Computed values

single Mg interstitial in a-C:H with 36% H content, mean over cells' lowest sites by HSE06 on r2SCAN geometries (remark: not checked against measurements; the glass is a bond-switching model; charge or spin leaves the guest in some cells) → (+1/+2) thermodynamic transition level above the valence band edge 0.01 eV, (0/+1) thermodynamic transition level above the valence band edge 1.08 eV
cubic hafnium carbide in Fm-3m, no. 225, Au dissolved, rich limits set by the pure elements or spontaneous vacancies, ignoring other compounds by RPBE on r2SCAN geometries (remark: the same calculation in r2SCAN missed its lab check; this route is in doubt) → activation energy for Hf-vacancy-mediated diffusion at equilibrium under Hf-rich conditions, referenced to the most stable site 11.84 eV, Q (V_Hf mechanism, equilibrium, C-rich, from the most stable site) 8.48 eV
cubic carbon in Fd-3m, no. 227, Ru at a substitutional site, charge +1, 1 unpaired electron by r2SCAN (remark: rough, as its electronic state depends on the k-points) → off-center displacement of Ru 0.01 Å
reaction Co(acac)* + H* → Co* + Hacac* on Co/Si-terminated CoSi2(110), Hacac: acetylacetone (enol), acac: acetylacetonate by r2SCAN+rVV10//rev-vdW-DF2 (remark: the same calculation in rev-vdW-DF2 missed its lab check; the saddle is only one stage's, and another may be higher; DFT didn't follow the whole path) → barrier height from the separately adsorbed reactants 1.58 eV
gas-phase abstraction Sc(Me-amd)3 + OH → Sc(CH3NC(CH2)NCH3)(Me-amd)2 + H2O, Me-amd: N,N'-dimethylacetamidinate by ωB97X-D3(BJ) → entropy of reaction at 298 K and 1 bar 24.1 J/(mol K), ΣZPE(products) − ΣZPE(reactants) -4.6 kJ mol⁻¹
am-Ga2O3, O atom (bonded to 3 Ga; 3.93 Å from the defect) at interstitial H (charge -1; as a hydroxyl; nearest metals Ga at 2.4 Å, Ga at 2.5 Å, Ga at 2.8 Å, Ga at 3.0 Å and Ga at 3.0 Å) by r2SCAN (remark: not checked against measurements; a learned potential made the glass; metals trap two of the electrons; includes a lasting rearrangement of the glass; without the cell's charged background, about 0.2 eV higher per unit of positive charge; with the core hole its sign may differ) → ΔE_B(O 1s, initial state) with respect to the pristine-film O average -0.20 eV, O 1s binding energy shift in the initial-state approximation, relative to the same atom without the defect -0.17 eV
amorphous Si2N2O surface bearing 1.7 NH2 groups, 3.4 OH groups and 3.4 NH groups per square nanometer, etch step (*NH)2(*O)Si(OH) + H2O(g) + H2O(g) → (*NH)(*O)Si(OH)2 + *NH2 + H2O(g) (H2O breaking the Si-N back bond, with a second H2O as the proton's relay), at the Si that starts bonded to O at 1.62, O at 1.66, N at 1.70 and N at 1.73 Å, whose 1.73 Å bond breaks, 1.18 nm² cell by rev-vdW-DF2//r2SCAN+rVV10 (remark: r2SCAN+rVV10 missed its lab check on barriers; its edge-sharing tetrahedra may be unusually reactive; one patch of a glass that a learned potential made; one site of one small amorphous model; the surface is metastable, as it has a lower form) → energy barrier from the adsorbed reactants to the transition state 1.35 eV, ΔE‡ measured from the separated reactants -0.05 eV, energy barrier for the back reaction from the adsorbed product complex 1.31 eV
slab of Ge(111) whose top-layer atoms are each capped with one H, etch step (*Ge)SiH2Cl + HF(g) + H2O(g) → *GeH + H2O(g) + SiH2ClF(g) (HF breaking the last Si-Ge back bond, with H2O as the proton's relay), 1.25 nm² cell by transition-state theory on HSE06-D3(BJ)//r2SCAN+rVV10 with a ωB97M-V cluster correction (remark: r2SCAN+rVV10 missed its lab check on barriers) → log10 of the rate constant in s⁻¹ for reaction from the adsorbed state at 25 °C -6.9, log10 of the rate constant in s⁻¹ for reaction from the adsorbed state at 250 °C 0.0, log10 of the rate constant in s⁻¹ for reaction from the adsorbed state at 600 °C 3.6
(Zn, Ti)-codoped w-GaN with Zn on 8.33% and Ti on 8.33% of cation sites, (0001) film at 0% biaxial strain, one quasi-random Ga40Zn4Ti4N48 cell, uniform polarization reversal through the layered hexagonal structure by LDA (remark: not checked against measurements) → ferroelectric switching energy barrier 462.3 meV per formula unit, E_reversed − E_initial (dopants fixed in place) 1.3 meV per formula unit, P_s = ΔP/2 along the c axis 134.3 μC/cm²
initially bare cubic TaN(100), then modified (added F: 10.4 per nm²), recoil ejection of F from the surface, kick along the outward normal to the F atom, which has 1 F-Ta bond to the surface and is outermost, 0.77 nm² cell at 0 K, one trajectory after a recoil of 6.123 eV by r2SCAN molecular dynamics → m(F) within the atomic spheres at t = 7.21 fs 0.00 μB, m(F) within the atomic spheres at t = 16.39 fs 0.01 μB, m(F) within the atomic spheres at t = 28.96 fs 0.34 μB, m(F) within the atomic spheres at t = 42.3 fs 0.50 μB, m(F) within the atomic spheres at t = 59.14 fs 0.57 μB
iodine-doped ZnTe (F-43m) with a dopant concentration of 5.6×10²⁰ atoms/cm³ (3.12% of the tellurium replaced), periodic array of neutral dopants, at the undoped r2SCAN+rVV10 lattice, no spin-orbit coupling by LAK on r2SCAN geometries (remark: not checked against measurements; the sampled k-points may miss some valleys) → E_F − E_CBM 0.496 eV
bare monoclinic ZrO2(001), etch step *Zr + *OH + HBr(g) → *Zr-Br + H2O(g) (HBr turning OH into H2O; once the site has reacted with 1 HBr), 1.07 nm² cell by RPBE//r2SCAN+rVV10 (remark: not checked against measurements; a lower path may exist; other bonds change too; the barrier may be largely the molecule's release from another site; the path doesn't form the gaseous product; the surface is metastable, as it has a lower form) → energy barrier for the back reaction from the adsorbed product complex 1.52 eV, overall activation energy (maximum energy rise from any state to any later state, desorption included) 0.82 eV
gas-phase ion-pair formation e⁻ + Ni(OH)(hfac) → Ni(hfac)⁺ + OH⁻ + e⁻, hfac: hexafluoroacetylacetonato by PBE0-D3(BJ)//ωB97X-D3(BJ) (remark: not checked against measurements) → thermochemical threshold at 0 K 10.02 eV
parallel bilayer of CdI2-type ZnBr2 on SnS2 in AbC CaB stacking, sites lettered from the bottom, anions in capitals, strained to a common lattice by rev-vdW-DF2 (remark: not checked against measurements; sensitive to the choice of valence shells) → E_rel (reference: AbC AbC stacking) 63.30 meV per unit cell, d_int (distance between the layers' facing atomic planes) 3.745 Å
zinc-blende GaAs in F-43m, interstitial B, charge +1 by PBEsol (partly with r2SCAN force constants) + T-matrix (remark: not checked against measurements; the defect's scattering is probably a little low; a charged defect's resonance can depend on the cell's size; from a small supercell, whose images affect the defect strongly) → lowest frequency of resonant phonon scattering, identified from phase shifts, sharp or broad 1.5 THz
amorphous In-Ga-Zn oxide (In:Ga:Zn = 1:2:1), In atom (bonded to 4 O; to 5 O without the defect; 2.88 Å from the defect) at an O vacancy (charge +2; the missing O was bonded to 1 In, 1 Ga and 1 Zn; nearest metals Zn at 2.4 Å, Ga at 2.8 Å, In at 2.9 Å, Ga at 3.1 Å and Ga at 3.2 Å) by LAK on r2SCAN geometries (remark: such values missed their lab check, which had only other elements; a learned potential made the glass; the sign means little, as η is near 1) → ¹¹⁵In quadrupolar coupling constant C_Q -190 MHz
hexagonal AlTa2C in P63/mmc, no. 194, interstitial Ti (Ti_i) diffusion by optB86b-vdW on r2SCAN geometries (remark: not checked against measurements; a lower, disordered structure isn't counted; a lower resting form isn't counted) → migration energy in the (001) plane 0.94 eV, highest saddle-point energy along the Ti diffusion path relative to bulk Ti 3.32 eV
bare Cu(111), reaction SiH3* → SiH2* + H* (further dissociation; following SiH4 → SiH3* + H*; the grafted Si is bonded to three Cu of the surface), 0.88 nm² cell by RPBE//r2SCAN+rVV10 (remark: not checked against measurements) → forward activation energy 0.50 eV, reverse activation barrier E_a(rev) 0.14 eV
aqueous [La(H3SiO4)(OH)(H2O)6]⁺, square antiprismatic, singlet, ligand bound by 1 O, protonated at O ×3; ligand, in any protonation state: silicate by ωB97M-V/SMD//B3LYP-D4 with 12 explicit outer waters → Σq_IAO(outer H2O) 0.18 e
baddeleyite-type hafnium oxide, Sn–C defect pair (Sn_Hf–C_O), on the O site with 4 Hf neighbours at a mean 2.20 Å, net spin 1 μB at charge -1 and 0 μB at charge -2 by HISS (remark: one charge is never the lowest (negative U); such values missed their lab check) → E_em for electron capture at q = -1 (vertical, if radiative) 1.80 eV, vertical electron photoionization energy of the defect in charge state -2 3.90 eV
the reaction Ru(CH2CHCHCH2)(PhEt)* → Ru(CH2CHCHCH2)* + PhEt* on Ru(0001) precovered with 0.6 PhEt per nm², 1.59 nm² cell, PhEt: ethylbenzene by rev-vdW-DF2 (remark: this method missed its lab check on clean surfaces' barriers; the clean surface was searched harder than the layer; the top lies below the separated reactants or products) → ΔE_a,app (covered − clean), with gas-phase reference states 0.09 eV
non-crystalline Si3N4 with areal densities of 4.3 fluorine atoms/nm² and 4.3 NH groups/nm², etch step (*N)2SiF2 + F2(g) → (*N)SiF3 + *NF (F2 breaking the Si-N back bond; once the site has reacted with 1 HF), at the Si that starts bonded to F at 1.58, F at 1.58, N at 1.72 and N at 1.74 Å, whose 1.74 Å bond breaks, 1.16 nm² cell by HSE06-D3(BJ)//r2SCAN+rVV10 (remark: its edge-sharing tetrahedra may be unusually reactive; one patch of a glass that a learned potential made; one site of one small amorphous model; the surface is metastable, as it has a lower form) → calculated post-step slab gap (thin slab, incl. surface states, free of gaseous products) 4.95 eV, highest occupied energy level of the slab relative to vacuum after the reaction step and removal of any gaseous product -7.22 eV, slab LUMO energy vs. vacuum after reaction, with any gas-phase product removed -2.27 eV
an O vacancy with added N near the interface of amorphous La2O3 on amorphous HfO2, 0.5 Å into the amorphous HfO2 from interface 1 by r2SCAN (remark: one site in one model; a metastable level in HSE06; the same calculation in HSE06 missed its lab check) → (0/-1) charge transition level above the VBM of amorphous La2O3 0.74 eV
hexagonal molybdenum phosphide in P-6m2, no. 187, Cd atom occupying a Mo lattice site by RPBE on r2SCAN geometries (remark: not checked against measurements) → solution energy of Cd relative to bulk Cd and bulk Mo 3.69 eV